Simulation summary

compound & space group & method & result \\
\hline
Y3Ge & P42/n & r²SCAN & theoretical bandgap energy 0.00 eV \\
Li$_{2}$Mg$_{3}$Au$_{2}$Cd & #115 & r²SCAN & spectral reflectance R(λ) at 450 nm 18 %; spectral reflectance R(λ) at 550 nm 81 %; spectral reflectance R(λ) at 633 nm 88 %; spectral reflectance R(λ) at 650 nm 88 % \\